Si dangling bond back-bonded to two Si and one O near the Al2O3/Si(001) interface, 0.6 Å into the Si from interface 1, the upper (001) face of Si against Al2O3, total charge -1, reaction: Si-H + H in a bond of the channel → bare Si + H2 by r²SCAN + transition-state theory with a kT/h prefactor (remark: one path at one site in one model; the bonds that change differ from those named; the same calculation in HSE06 missed its lab check) => log10 of the zero-point-corrected forward rate per second (at 125 °C) 1.7, log10 of the zero-point-corrected forward rate per second (at 400 °C) 6.5, log10 of the zero-point-corrected reverse rate per second (at 125 °C) 1.0, log10 of the zero-point-corrected reverse rate per second (at 400 °C) 6.1
Si0.5Ge0.5(001)/SiO2 interface with Si0.5Ge0.5 pseudomorphically strained to Si, Si dangling bond (backed by two Si and one Ge, a centre of the Pb family) near the interface, 0.9 Å into the Si0.5Ge0.5 from interface 1, total charge -1, reaction: Si-H + H in a bond of the channel → bare Si + H2 by HSE06 + transition-state theory with a kT/h prefactor (remark: one path at one site in one model; the bonds that change differ from those named; this method missed its lab check) => log10 of the zero-point-corrected forward rate per second (at 125 °C) 2.6, log10 of the zero-point-corrected forward rate per second (at 400 °C) 7.0
SiO2 on Si0.75Ge0.25(001) strained to Si, Si dangling bond (backed by two Si and one Ge, a model of the Pb1 centre) near the interface, 1.0 Å into the Si0.75Ge0.25 from interface 1, total charge 0, reaction: Si-Cl + H2O → Si-OH + HCl by HSE06 + transition-state theory with a kT/h prefactor (remark: one path at one site in one model; not checked against measurements) => log10 of the zero-point-corrected forward rate per second (at 125 °C) -2.8, log10 of the zero-point-corrected forward rate per second (at 400 °C) 3.8, log10 of the zero-point-corrected reverse rate per second (at 125 °C) 3.1, log10 of the zero-point-corrected reverse rate per second (at 400 °C) 7.3
Si dangling bond (three C back bonds) near the interface of SiO2 with the polar faces of 4H-SiC, 0.8 Å into the 4H-SiC from interface 1, the Si face, (0001), of 4H-SiC against SiO2, total charge 0, reaction: Si-F + H2O → Si-OH + HF by RPBE + transition-state theory with a kT/h prefactor (remark: one path at one site in one model; not checked against measurements) => log10 of the zero-point-corrected forward rate per second (at 125 °C) -18.5, log10 of the zero-point-corrected forward rate per second (at 400 °C) -5.4, log10 of the zero-point-corrected reverse rate per second (at 125 °C) -14.5, log10 of the zero-point-corrected reverse rate per second (at 400 °C) -3.1
regular (non-defect) O atom near the SiO2-on-Si(110) interface, 0.6 Å into the amorphous SiO2 from interface 2, total charge +1, reaction: H in a bond of the channel → H on the interface's O by HISS + transition-state theory with a kT/h prefactor (remark: one path at one site in one model; may include a change elsewhere in the stack; not checked against measurements) => log10 of the zero-point-corrected forward rate per second (at 125 °C) -5.7, log10 of the zero-point-corrected forward rate per second (at 400 °C) 2.2, log10 of the zero-point-corrected reverse rate per second (at 125 °C) -2.9, log10 of the zero-point-corrected reverse rate per second (at 400 °C) 3.8